DFT results

A15 Cr3Si, indium substituting for chromium (In_Cr), 1 in 24; DFT-LDA; density of states within about 0.4 eV of the Fermi level: 0.756 states/eV per atom
ThOI2 (R3m), 2D sheet, 4 layers; r2SCAN+D3(BJ); ionization potential: 6.03 eV
Ge3C4 (Cm), silicon substituting for germanium (Si_Ge) (site 4 of 6), 1 in 18; HSE12s; density of states within about 0.4 eV of the Fermi level: 0.130 states/eV per atom
(0001)-oriented Co surface (P6/mmm), 10.4 Å film; DFT (PBEsol); magnetic moment: 1.66 μB/atom
(111)-oriented Hf2Co6B surface (Fm-3m), 4.3 Å film; r2SCAN meta-GGA; calculated band gap: 0.00 eV
(010)-oriented Y4CoPd surface (C2/c), 13.1 Å film; r2SCAN meta-GGA; mean distance to the nearest neighbour: 2.784 Å; distance between the film's outermost nuclei: 11.22 Å; shortest distance between two atoms: 2.668 Å
(110)-oriented TiPdNiGa surface (F-43m), 8.5 Å film; r2SCAN meta-GGA; work function: 4.29 eV
(110)-oriented Ni2AuCu surface (P4mm), 7.7 Å film; BEEF-vdW (remark: doubtful: it includes the strain energy of another functional's geometry); surface energy: 1.41 J/m2